* TeAsI (#8), Pm configuration, 50% heteroatomic pairs: r²SCAN+D3(BJ) theoretical band gap 1.18 eV
* RbCrVCl6 (P-31c), +1.5% biaxial strain in the (0001) plane, other dimensions held: r2SCAN largest spin moment on one atom 3.127 μB, energy relative to the unstrained cell 2.257 meV/atom, mean in-plane stress, positive in tension 0.988 GPa
* InGa3P2Sb2 (#35), -1.5% [100] uniaxial strain: N12 energy relative to the unstrained cell 1.756 meV/atom, uniaxial stress, positive in tension -1.440 GPa
* Nb4GeC3 (P63/mmc): r2SCAN formation energy -0.67 eV per atom
* C14H16N2O6 (#2), 4 GPa: r²SCAN+D3(BJ) (remark: doubtful) mean electron effective mass 3.34 electron masses
* KAgGe2H6 (#6): HSE06 theoretical smallest direct gap 3.150 eV, shear modulus (Hill average) 3.49 GPa, Young's modulus (Hill average) 9.09 GPa, Poisson's ratio (Hill average) 0.303, longitudinal speed of sound in a polycrystal 2.167 km/s, transverse speed of sound in a polycrystal 1.152 km/s
* CuAgC8As6 (#8): r²SCAN+rVV10 density of states within about 0.4 eV of the Fermi level 0.229 states/eV per atom
* Cd4SeSTe2 (#39): Stillinger-Weber (force field) lowest optical phonon at the zone centre (negative if imaginary) 61.27 cm⁻¹
* SrPdAl3 (#107): PBEsol density of states within about 0.2 eV of the Fermi level 0.453 states/eV per atom, shear modulus (Hill average) 37.03 GPa, Young's modulus (Hill average) 95.22 GPa, elastic constant C11 125.5 GPa, elastic constant C12 28.39 GPa, elastic constant C13 60.99 GPa
* AgCu2In5 (#8), -2.4% biaxial (001) strain at constant perpendicular cell length: HSE12 theoretical band gap 0.00 eV
* Fe6In2SnPb3 (#44), 6 GPa: HSE12 (remark: not the ground state) theoretical band gap 0.00 eV
* MgLa2Co2 (#65), -2.4% [001] uniaxial strain: PBEsol longest distance from Mg to its first shell of neighbours 3.086 Å, mean transverse strain 0.667 %
* ZnTl2CdF6 (#123), 3 GPa: r2SCAN volume 15.2 Å³ per atom
* K2LiMoO3F3 (R3): HSE06 volume 15.4 Å³ per atom
* Ag2CdSiS2Se2 (#5), -1.6% [010] uniaxial strain: PBEsol volume 23.1 Å³ per atom
* inverse Heusler Ti2FeGa (F-43m): r2SCAN density of states within about 0.2 eV of the Fermi level 1.642 states/eV per atom, mean Fermi velocity 1.526 10⁵ m/s